Simulation summary

| crystal | space group | theory | result |
|---|---|---|---|
| Sr2ZrRuO6 | Pmna, no. 53 | vdW-DF2 | density of states N(E) averaged over approximately E_F ± 0.4 eV 0.280 states/eV per atom; degree of spin polarisation around E_F -61.60 %; highest spin magnetic moment among all atomic sites 1.366 μ_B |
| TiSnS3Se | P3m1, no. 156 | PBE+D3(BJ) | ρ 4.435 g cm⁻³; average nearest-neighbor distance 2.525 angstrom; length of lattice vector a 3.571 angstrom; c 11.59 angstrom; avg. NN distance at the Ti site (6 neighbors) 2.460 angstrom |
| hcp Re | - | r2SCAN | softest optical mode frequency at q = 0 (negative if unstable) 21.23 cm⁻¹ |
| Zn2YNbO6 | Cc, no. 9 | PBE | formation energy per atom -2.35 eV per atom |